Calculated properties

gaseous MoI5, name: molybdenum pentaiodide / CCSD(T)//ωB97X-D3(BJ) (remark: not checked against measurements) / IE_v 7.99 eV / adiabatic electron affinity Eea 4.07 eV
gaseous IrS3, name: iridium trisulfide / CCSD(T)//ωB97X-D3(BJ) (remark: not checked against measurements) / IE_v 8.38 eV / EA_vert 3.09 eV / adiabatic electron affinity Eea 3.20 eV / negative-ion vertical detachment energy 3.25 eV
gaseous AsHEt, name: ethylhydridoarsenic / r2SCAN-D4//ωB97X-D3(BJ) (remark: not checked against measurements) / IE_v 8.63 eV / EA_vert 0.81 eV / adiabatic electron affinity Eea 0.94 eV / negative-ion vertical detachment energy 0.93 eV
gaseous AsOCl, name: chlorooxoarsenic / r2SCAN-D4//ωB97X-D3(BJ) (remark: not checked against measurements) / IE_v 10.84 eV / adiabatic ionization potential 10.61 eV / EA_vert 1.45 eV / adiabatic electron affinity Eea 1.78 eV / negative-ion vertical detachment energy 1.94 eV